First-principles data

r2SCAN+rVV10 predicts that the reaction O-H* + SiCl4 + NH3 → O-SiCl3* + NH3·HCl (first ligand exchange) on α-cristobalite SiO2(101) surface with 4.9 single silanol groups/nm² (lateral cell size 1.63 nm²) has a highest occupied level of the slab (before the step, relative to vacuum) of -8.31 eV and a lowest unoccupied level of the slab (before the step, relative to vacuum) of -1.59 eV.